Simulation summary

amorphous In-Ga-Zn oxide (In:Ga:Zn = 4:2:3), O atom (of a hydroxyl; neighbours In at 2.22 Å (which has 6 O), In at 2.29 Å (6 O), In at 2.36 Å (7 O); H at 0.971 Å; 0.97 Å from the defect) at interstitial H (charge +1; as a hydroxyl; nearest metals In at 2.7 Å, Ga at 2.7 Å, In at 2.8 Å, In at 2.8 Å and Ga at 3.2 Å), 1 eV broadening, energy scale calibrated to ZnO's measured peak
functional: r2SCAN with a full core hole
remark: not checked against measurements; a learned potential made the glass
peak cross-section of the O K-edge absorption (1st of 2 peaks): 1.85 Mb
peak cross-section of the O K-edge absorption (2nd of 2 peaks): 0.86 Mb

amorphous In-Ga-Zn oxide (In:Ga:Zn = 5:1:6), Ga atom (bonded to 5 O; to 4 O without the defect; 2.53 Å from the defect) at interstitial H (charge -1; as a hydroxyl; nearest metals Zn at 2.4 Å, Ga at 2.5 Å, Zn at 2.6 Å, In at 2.8 Å and In at 3.0 Å)
functional: r2SCAN
remark: such values missed their lab check; a learned potential made the glass; it may ionize in a larger cell; metals trap two of the electrons, and in HSE06 such forms are almost never as stable as charge +1
quadrupole coupling C_Q of ⁷¹Ga: 18.2 MHz
field-gradient asymmetry η: 0.20

Ir adatom on the (311) surface of fcc Ir, unreconstructed
functional: RPBE
remark: not checked against measurements
formation energy (against the bulk): 0.47 eV

the gas-phase reaction Sc(C5Me5)3 → Sc(C5Me5)2 + C5Me5
functional: a collision-limit estimate on r2SCAN-D4//PBE0-D3(BJ)
remark: not checked against measurements; at the collision or kT/h limit
log10 of an upper bound on the high-pressure rate constant in s⁻¹ (300 °C): 13.1
log10 of an upper bound on the high-pressure rate constant in s⁻¹ (400 °C): 13.1

molybdenum monocarbide (space group P$\bar{6}$m2, #187), H$_{i}$ migration, ∥ (001) plane, direction of lowest diffusivity, no quantum tunneling
functional: r2SCAN+rVV10 + harmonic transition-state theory on rescaled r2SCAN geometries and vibrations
remark: not checked against measurements; the barrier along one axis is at rougher settings; one hop wasn't confirmed by a DFT saddle, so a barrier may be higher
log10 of the diffusivity in m²/s (100 °C): -22.4
log10 of the diffusivity in m²/s (400 °C): -15.0
log10 of the diffusivity in m²/s (800 °C): -11.6
activation energy of diffusion (Arrhenius slope at 400 °C): 1.23 eV
log10 of the diffusion prefactor D0 in m²/s (400 °C): -5.8

bare Ru(0001), band of the skeletal bend at N bonded to two C and two Ru (mixed with the antisymmetric Ru-N stretch of N bonded to two C and two Ru; one mode per cell) at the reacting site after the step Hf(NMe2)4 → Hf(NMe2)3* + NMe2*, 1.0 nm² cell
functional: rev-vdW-DF2
remark: not checked against measurements; the product may have lower forms
infrared intensity (per cell, field normal to the surface): 0.1 km/mol

4H-SiC (space group P63mc), interstitial O, 4H polytype, charge +1, spin 1/2, about Cs symmetry
functional: HSE06
net spin on all the C atoms: 0.87 electrons
net spin on all the O atoms: 0.05 electrons
net spin on all the Si atoms: 0.07 electrons

amorphous In-Ga-Zn oxide (In:Ga:Zn = 1:3:6), Ga atom (bonded to 4 O; 3.27 Å from the defect) at an O vacancy (charge +2; the missing O was bonded to 1 Ga and 3 Zn; nearest metals Zn at 2.1 Å, Zn at 2.4 Å, Ga at 2.5 Å, Ga at 2.9 Å and Zn at 3.2 Å)
functional: LAK on r2SCAN geometries
remark: such values missed their lab check; a learned potential made the glass; the structure isn't a minimum in HSE06; includes a lasting rearrangement of the glass
quadrupole coupling C_Q of ⁷¹Ga: -15.2 MHz

[Al(OH)$_{3}$-OSi(OH)$_{3}$]⁻ + HF$_{2}$⁻ reaction (Al–O bond cleavage, aqueous, cluster model of Al silicate), microsolvated by 3 extra waters, 1 mol/L etchant, metal binds the entering ligand first
functional: ωB97M-V/C-PCM//B3LYP-D4
remark: this method missed its lab check; continuum solvation is poor at so high a charge; includes the metal's uptake of water; the metal may hold too few waters; forms with a further bridge, which can be much lower, were left out
Gibbs energy of the product complex relative to the separated reactants (25 °C): -5.0 kJ/mol

Cu (space group Fm-3m), Al-Cl pair (Al on Cu's site and Cl on Cu's site), 108-site supercell, 4.46 Å apart, on lattice sites 4.37 Å apart, sharing 2 host neighbours
functional: RPBE on rescaled r2SCAN geometries
remark: the same calculation in r2SCAN missed its lab check on indium's pairs in Cu and Ag
binding energy (positive if they attract): -0.001 eV

dried amorphous SiO2, with strained, exposed Si and 1.4 free OH per nm², C atom (bonded to 3 H and Si; one of 3 alike) of intact adsorbed trimethyl(pyrrolidino)silane, coverage 0.69 per nm²
functional: r2SCAN ΔSCF on r2SCAN+rVV10 geometries
remark: not checked against measurements; one small patch, and a learned potential made the glass; the surface is metastable, as it has a lower form
core-level C 1s binding-energy shift (relative to C bonded to 3 H and Si in gaseous SiMe3(NC4H8)): 0.87 eV
initial-state part of the C 1s shift (relative to C bonded to 3 H and Si in gaseous SiMe3(NC4H8)): 1.61 eV
final-state (screening) part of the C 1s shift (relative to C bonded to 3 H and Si in gaseous SiMe3(NC4H8)): -0.74 eV

gaseous Mo(allyl)2, name: bis(allyl)molybdenum
functional: PBE0-D3(BJ)//ωB97X-D3(BJ)
remark: a ground state's spin is unsure
electronic energy of the quintet relative to the triplet: 0.22 eV
electronic energy of the singlet relative to the triplet: 0.34 eV